Computed values

vdW-DF-cx run on VCoB2 (100) surface (space group I-4m2, No. 119), 7.4 Å film (remark: doubtful: it includes the strain energy of another functional's geometry) finished: surface energy per unit area = 4.20 J m-2
PET-OMat-S (machine-learned potential) run on TiCrH (010) surface (space group Amm2, No. 38), 6.4 Å film finished: surface energy per unit area = 1.86 J m-2
rev-vdW-DF2 run on HfNbC2 (11-20) surface (space group R-3m, No. 166), 8.0 Å film (remark: doubtful: it includes the strain energy of another functional's geometry) finished: surface energy per unit area = 3.65 J m-2
DFT-PBE run on PbSnSTe (space group R3m), (11-20) surface, 8.8 Å film finished: surface energy per unit area = 0.17 J m-2
DFT-PBE run on NbRu2Al (110) surface (space group Fm-3m, No. 225), 4.4 Å film finished: surface energy per unit area = 2.38 J m-2
DFT-PBE run on zinc-blende aluminium phosphide (110) surface, 7.7 Å film (remark: doubtful: it includes the strain energy of another functional's geometry) finished: surface energy per unit area = 0.89 J m-2
DFT-PBE run on LaH3 (lanthanum(III) hydride) (space group Fm-3m, No. 225), (110) face, 11.7 Å film (remark: doubtful: it includes the strain energy of another functional's geometry) finished: surface energy per unit area = 0.69 J m-2
DFT-PBE run on InGa2PAs2 (100) surface (space group Imm2, No. 44), 8.1 Å film (remark: doubtful: it includes the strain energy of another functional's geometry) finished: surface energy per unit area = 0.52 J m-2
SevenNet-0 (machine-learned potential) run on NiAs-type chromium monoantimonide (11-20) surface, 5.9 Å film finished: surface energy per unit area = 0.96 J m-2
DFT (r2SCAN) run on CaB6 (calcium boride) (space group Pm-3m, No. 221), (110) face, 14.6 Å film finished: surface energy per unit area = 3.14 J m-2
MACE-MPA-0+D3(BJ) (machine-learned potential) run on quartz (silicon dioxide) (space group P3221, No. 154), (0001) face, 5.5 Å film finished: surface energy per unit area = 2.41 J m-2 [lab value: SiO2 (quartz, P3121): mean surface energy = 0.78 J/m² (powder)]
DFT (r2SCAN) run on wurtzite magnesia (10-10) surface, 5.7 Å film finished: surface energy per unit area = 1.47 J m-2 [lab value: MgO (Fm-3m): mean surface energy = 1 J/m² (298 K, in vacuum or inert gas)]